Crystal & Symmetry & Theory & Volume [Å³/atom] \\
\hline
TiHfCAs & P3m1 & revTPSS & 14.5 \\